GGA-PBEsol run on Heusler YPd₂Sn finished: net magnetic moment μ = 0.00 μ_B/atom
r²SCAN run on trigonal Fe₂Zn (P3̄m1) finished: net magnetic moment μ = 1.59 μ_B/atom